First-principles data

| formula | symmetry | case | method | remark | result |
|---|---|---|---|---|---|
| GdBi23TeSe29S6 | Cm, monoclinic | - | r²SCAN+rVV10 | - | mass per unit volume 7.00 g cm⁻³; energy above the lowest-energy combination of other phases 99 meV/atom; cohesive energy 3.12 eV atom⁻¹ |
| Si16S31 | P1, triclinic | - | r²SCAN+rVV10 | - | mass per unit volume 2.33 g cm⁻³; energy above the lowest-energy combination of other phases 42 meV/atom; cohesive energy 4.37 eV atom⁻¹ |
| Ti2V2O7 | C2/m, monoclinic | - | r²SCAN+U | - | volume per atom 12 Å³ per atom |
| (011)-oriented W4Te11SeO48 surface | P-1, triclinic | - | DFT (r2SCAN) | may be polar | specific surface energy 1.3 J/m² |
| K18Ni10Sn11O40 | P1, triclinic | - | r²SCAN+U | the magnetic order is undecided | maximum on-site magnetic moment 1.70 μ_B; magnetization 0.00 T; FM stabilisation energy against the most favourable competing order -1 meV per magnetic atom |
| LiAlC | P4/nmm, tetragonal | - | TASK | - | calculated Eg,dir^TASK − Eg,fund^TASK 0.38 eV |
| (001)-oriented RbSc3Ta2W2O16 surface | C2/m, monoclinic | - | DFT (r2SCAN) | - | EA (semi-local DFT) 3.30 eV; ionisation potential from a semi-local functional 6.70 eV |
| Nd4TeSe5 | I-4 | - | DFT (r2SCAN) | - | formation enthalpy -2.1 eV atom⁻¹ |
| (0001)-oriented NiPt2 surface | P63/mmc, hexagonal | - | DFT (r2SCAN) | - | electron work function 5.3 eV |
| Ti5Re4Hg3 | P4/mmm, tetragonal | - | r²SCAN+rVV10 | - | bulk modulus 142 GPa |
| cubic LaAlO3 | Pm-3m, cubic | - | r²SCAN+rVV10 | - | magnetic moment 0.0 μB/atom |
| VGaGe | Fdd2, orthorhombic | - | DFT (r2SCAN) | - | maximum on-site magnetic moment 1.06 μ_B; magnetization 0.00 T; absolute DOS spin polarization at EF 0.00 %; FM stabilisation energy against the most favourable competing order -18 meV per magnetic atom |
| (103)-oriented CdIn2GeN4 surface | I-42m, tetragonal | - | r²SCAN+rVV10 | - | specific surface energy 1.8 J/m² |
| Na2MgAl10O16F2 | P3m1, trigonal | - | DFT (r2SCAN) | - | bulk modulus 118 GPa |
| Cs2Sc4O7 | P21/c | - | DFT (r2SCAN) | - | calculated smallest valence-to-conduction band separation at the same k-point 4.66 eV |
| AgMo2O7 | P-1 | - | r²SCAN+U | - | formation enthalpy -1.5 eV atom⁻¹ |
| Bi2Cd3OF10 | R-3m, rhombohedral | - | hybrid DFT (HSE06) | - | calculated smallest valence-to-conduction band separation at the same k-point 4.02 eV |
| (010)-oriented Ni5GeSb surface | Cmcm, orthorhombic | - | RPBE | - | RPBE adsorption energy of O 2.03 eV; DFT-RPBE OH adsorption energy 1.14 eV; ΔE_O* − ΔE_OH* from RPBE 0.88 eV |
| Hg5Cd5Te2S8 | C2 | neutral Cd vacancy, Cd-rich | r²SCAN+rVV10 | - | formation enthalpy 3.0 eV |
| Cs3K3Mg5F16 | I4mm | - | r²SCAN+rVV10 | - | formation enthalpy -3.5 eV atom⁻¹ |
| BaSc2Os | P4/nmm | (001) surface | DFT (r2SCAN) | - | specific surface energy 0.3 J/m² |
| CoNiGeAs | Pmn21, orthorhombic | - | DFT (r2SCAN) | - | mass per unit volume 8.25 g cm⁻³; energy above the lowest-energy combination of other phases 28 meV/atom; cohesive energy 4.24 eV atom⁻¹; density of states at the Fermi level 0.30 per eV per atom |
| La3Th2Ti2N8 | I4mm | - | DFT (r2SCAN) | - | volume per atom 15 Å³ per atom |
| TiO2(HF)·H2O | P-1, triclinic | - | hybrid DFT (HSE06) | - | calculated E_gap 4.7 eV |
| LiNiAlBr6 | R3, rhombohedral | - | DFT (r2SCAN) | - | mass per unit volume 4.11 g cm⁻³; energy above the lowest-energy combination of other phases 26 meV/atom; cohesive energy 3.16 eV atom⁻¹ |
| Ti5NbN4 | Pmmm | (130) surface | DFT (r2SCAN) | - | specific surface energy 1.8 J/m² |
| Sr2Sc2O5 | Ima2, orthorhombic | - | hybrid DFT (HSE06) | - | calculated smallest valence-to-conduction band separation at the same k-point 4.71 eV |
| Bi2HgZr4N3 | P-3m1 | - | DFT (r2SCAN) | with spin-orbit coupling | energy above the lowest-energy combination of other phases 63 meV/atom |
| Fe2MnGe | P21/m, monoclinic | H interstitial (H_i) | DFT (r2SCAN) | in a cell of 16 atoms | H binding energy (one added atom) -0.17 eV; relaxation volume of one H interstitial 0.0 Å³ |
| HfRu8Si7 | P4/mmm, tetragonal | - | DFT (r2SCAN) | - | bulk modulus 269 GPa |
| Y7V8O24 | Cm, monoclinic | - | DFT (r2SCAN) | - | shear modulus 90 GPa; Young modulus 234 GPa |
| CaTiF5 | C2/c, monoclinic | - | r²SCAN+U+rVV10 | - | formation enthalpy -3.9 eV atom⁻¹ |